{"compound": "fluorine-on-oxygen substitutional defect in amorphous indium-gallium-zinc oxide (In:Ga:Zn molar ratio of 4:1:1)", "system": "first shell of the O site before the defect is introduced: Ga at 2.07 Å, In at 2.18, 2.19 and 2.20 Å", "method": "HISS", "remark": "a learned potential made the glass; not checked against measurements; one site in one model", "(+1/−1) defect level below the bottom of the conduction band [eV]": -1.52}
{"compound": "m-ZrO2(-111) fluorinated to 18.0 F per nm²", "system": "ligand transfer F* + AlCl3 → Cl* + AlFCl2, which hands Cl to a top Zr atom (originally bonded to 5 F and 3 O), simulation cell with a 1.33 nm² cross-section parallel to the surface", "method": "r2SCAN+rVV10", "remark": "the starting site has a lower form; the surface is metastable, as it has a lower form", "change in zero-point energy from the adsorbed state to the transition state [eV]": -0.01, "zero-point energy correction to the transition-state energy, relative to the separated reactants [eV]": 0.03, "zero-point correction to the adsorption energy before reaction [eV]": 0.04, "ZPE correction to the reaction energy (separated reactants → separated products) [eV]": 0.00}